{"compound": "Pm2Eu", "space_group": "#139", "method": "r2SCAN", "heat of formation [eV atom⁻¹]": 0.01}
{"compound": "CuCdAlS3", "space_group": "C222", "method": "HSE06", "theoretical energy band gap [eV]": 2.34}